Calculated properties

[GGA-PBEsol] single Al adatom at an A-type step on Al(111) with Cu in every other edge site (remark: the added element's arrangement is assumed): total-energy difference, adatom at the base of the step minus adatom on the terrace = -0.753 eV
[RPBE//r2SCAN+rVV10] SnF4(001), reaction Sn(CH3COO)3* + F* + CH3COOH(g) → Sn(CH3COO)4* + HF(g) at a top Sn atom (originally bonded to 6 F), 1.65 nm² cell (remark: not checked against measurements): energy of reaction for ligand uptake = 0.21 eV
[HSE06 ΔSCF on r2SCAN+rVV10 geometries] hydroxylated α-Al2O3(0001), with 15.3 bridging OH per nm², C atom (in a molecule with no bond to the surface; bonded to O and Ru; one of 3 alike) of intact adsorbed tricarbonyl(1,3-cyclohexadiene)ruthenium, coverage 0.73 per nm² (remark: its lab check passed, but had no case like this; less sure, as electrons probably drifted into a level that the hole pulls down): C 1s binding energy (referenced to the vacuum level of the adsorbate-free surface, calibrated to one measured line) = 292.57 eV
[PBEsol on rescaled r2SCAN geometries] Ni3Si [#221], V_Ni–He complex, He in V_Ni (8 Ni, 4 Si nearby), solution energy with vacancy formation, μ_He = He gas, μ_Ni = elemental Ni (remark: not checked against measurements): dissolution energy neglecting zero-point vibrations = 3.74 eV, energy of dissolution (r2SCAN ZPVE included) = 3.84 eV
[RPBE//r2SCAN+rVV10] bare monoclinic WO3(001), reaction InMe3 → InMe2* + Me* (dissociative adsorption), periodic surface cell, 1.08 nm² (remark: r2SCAN+rVV10 missed its lab check on barriers; a higher saddle may lie on the way; a lower path may exist; the saddle covers only a later part of the step): activation barrier from the start of the path = 0.62 eV, transition-state energy relative to the separated reactants = 1.17 eV, Ea,overall (largest energy increase from any state to a later one) = 1.20 eV
[PBEsol on rescaled r2SCAN geometries] Mo2N [I41/amd], free-standing 0.21 nm thick (100) film, 1 atomic layer (remark: this method missed its lab check on elements' work functions): WF = 4.91 eV
[harmonic transition-state theory on rev-vdW-DF2] the reaction Rh(MeCp)(chd)* → Rh(cyclo[C(CH2)CHCHCHCH])(chd)* + H* on Rh(211) precovered with 7.9 NH per nm², 1.78 nm² cell, chd: 1,3-cyclohexadiene (remark: this method missed its lab check on clean surfaces' barriers; may be too fast, as any rise to the separated fragments isn't counted): log10 of the rate constant of the forward reaction in s⁻¹ at 200 °C = -3.2, log10 of the rate constant of the forward reaction in s⁻¹ at 300 °C = -0.6, log10 of the rate constant of the forward reaction in s⁻¹ at 400 °C = 1.2, log₁₀ of the reaction probability per gas-surface collision at 300 °C, without blocking by the layer = -9.9
[HSE06 ΔSCF on r2SCAN+rVV10 geometries] clean (100) surface of germanium with p(2×2) ordering of buckled dimers, O atom (in OH; bonded to H, and to Ge of the surface) of the adsorbed product of the step H2O → OH* + H* (H2O dissociates at a bond to H), θ = 0.78 nm⁻² (remark: not checked against measurements; the product may have lower forms): XPS chemical shift of O 1s vs. O bonded to 2 H in H2O(g) = -3.90 eV